Computed values

H* + TaF<sub>2</sub>* → HF* + TaF* on Al-terminated Al<sub>3</sub>Ta(110)
functional: rev-vdW-DF2
remark: the saddle is only one stage's, and another may be higher; DFT didn't follow the whole path
d<sub>TS</sub>(Ta-F), breaking bond: 2.17 angstrom
F-H bond length in the transition state (forming bond): 1.19 angstrom
magnitude of the imaginary frequency at the transition state in the rigid-slab approximation: 1049 1/cm
q<sub>ads</sub>(TS), net Bader charge: -0.77 e
zero-point energy correction to the forward activation energy: -0.09 eV

the reaction TaF* → Ta* + F* on N-terminated ε-TaN(10-11)
functional: rev-vdW-DF2
d<sub>TS</sub>(Ta-F), breaking bond: 2.55 angstrom
magnitude of the imaginary frequency at the transition state in the rigid-slab approximation: 150 1/cm
q<sub>ads</sub>(TS), net Bader charge: 0.32 e
zero-point energy correction to the forward activation energy: -0.02 eV